Formula, Symmetry, Case, Theory, Remark, Result
amorphous SiO₂ slab bearing 4.1 OH per square nanometer of surface, -, "band of the bend of OH bonded to Si (mixed with the Si-O stretch of OH bonded to Si; the 2nd highest in wavenumber of 3 such; one mode per cell) at the reacting site before the step (O)2Hf(NEtMe)2* + H2O → (O)2Hf(NEtMe)(OH)* + HNEtMe (earlier: Hf(NEtMe)4 binds at O-H and loses NEtMe as HNEtMe, then the grafted group loses NEtMe as HNEtMe to another O-H), supercell cross-section 1.5 nm²", r2SCAN+rVV10, "one small patch, and a learned potential made the glass", band composition (share of the assigned motion) 40 %
zinc-blende Si₀.₅Ge₀.₅, -, "Cr on the Si site, an ordered alloy, charge 0, spin 1, about Td symmetry, nucleus: Si with 4 Ge at 2.40 Å, 6.79 Å from the atom with the most spin, mean of 12 alike", hybrid DFT (HSE06), may be spin-contaminated; the isotropic part lacks core polarization, A_iso(²⁹Si) -0.94 MHz; anisotropic ²⁹Si hyperfine constant b (A∥ = a + 2b) 0.06 MHz
WN, Pm3̄m, "diffusion of interstitial F, at the energy minimum F displaces one N atom and sits on its lattice site", r2SCAN+rVV10 + harmonic transition-state theory on rescaled r2SCAN geometries and vibrations, "not checked against measurements; the lowest interstitial has a host atom off its site, which may take a high barrier to reach; in the undisturbed crystal it would dissolve less, bind to vacancies much more strongly and perhaps move faster; a lower path may have been missed; most of the impurity would be trapped at vacancies, so a measured diffusivity would be lower; reaching this path from the most stable site may cost more", log10 of the diffusion coefficient in m²/s at 800 °C -28.9; log₁₀[D₀/(m² s⁻¹)] at 400 °C -6.6
amorphous oxide of Ga and Zn in the atomic ratio 1:2, -, "H atom (of a hydroxyl; nearest O at 0.976 and 1.87 Å; its O has Ga at 1.87 Å (which has 4 O), Zn at 2.03 Å (4 O)) at interstitial H (charge -1; as a hydroxyl; nearest metals Ga at 2.3 Å, Zn at 2.4 Å, Ga at 2.6 Å, Ga at 2.7 Å and Zn at 2.8 Å)", DFT (r2SCAN), "such values missed their lab check, which had only other elements; a learned potential made the glass; it may ionize in a larger cell; metals trap two of the electrons, and in HSE06 such forms are almost never as stable as charge +1", C_Q (e²qQ/h) of ²H 0.258 MHz; quadrupolar asymmetry 0.12